DFT results

When a 5-layer stack of H-MoTe2 in AbA BcB CaC BcB AbA stacking (site order: bottom to top, uppercase = anion) is calculated with rev-vdW-DF2 (remark: not checked against measurements), the V_2 − V_1 (mean electrostatic potential at each layer's atoms, layers numbered from the bottom) is -47.8 mV, the V_3 − V_2 (mean electrostatic potential at each layer's atoms, layers numbered from the bottom) is -54.4 mV, the V_4 − V_3 (mean electrostatic potential at each layer's atoms, layers numbered from the bottom) is 54.4 mV and the V_5 − V_4 (mean electrostatic potential at each layer's atoms, layers numbered from the bottom) is 47.8 mV. We ran rev-vdW-DF2 on an AbA/BcB/CaC/AbA/BcB/AbA-stacked 6-layer WSe2 (site order: bottom to top, uppercase = anion) (remark: not checked against measurements) and found that its V_2 − V_1 (mean electrostatic potential at each layer's atoms, layers numbered from the bottom) is -42.8 mV, its V_3 − V_2 (mean electrostatic potential at each layer's atoms, layers numbered from the bottom) is -53.4 mV, its V_4 − V_3 (mean electrostatic potential at each layer's atoms, layers numbered from the bottom) is -53.2 mV, its V_5 − V_4 (mean electrostatic potential at each layer's atoms, layers numbered from the bottom) is -51.6 mV and its V_6 − V_5 (mean electrostatic potential at each layer's atoms, layers numbered from the bottom) is 40.9 mV. We ran r²SCAN+rVV10 on a 6-layer stack of BN in Ab Bc Ca Bc Ca Bc stacking (sites lettered from the bottom, anions in capitals) (remark: not checked against measurements) and found that its V_2 − V_1 (mean electrostatic potential at each layer's atoms, layers numbered from the bottom) is 143.4 mV, its interlayer electron transfer from layer 1 up to layer 2 is -3.27 ×10¹² cm⁻², its V_3 − V_2 (mean electrostatic potential at each layer's atoms, layers numbered from the bottom) is 122.4 mV, its interlayer electron transfer from layer 2 up to layer 3 is -3.24 ×10¹² cm⁻², its V_4 − V_3 (mean electrostatic potential at each layer's atoms, layers numbered from the bottom) is -117.3 mV and its interlayer electron transfer from layer 3 up to layer 4 is 3.30 ×10¹² cm⁻².